First-principles data

| Crystal | System | Functional | Ta-Cl distance at the transition state (a bond that the reaction breaks) [Å] | Lower bound on the transition state's imaginary frequency [cm-1] |
|---|---|---|---|---|
| clean (111) surface of Cu | reaction TaCl5 → TaCl4* + Cl* (dissociative adsorption), slab model with a 0.88 nm² lateral cell | r2SCAN+rVV10 | 3.08 | 92 |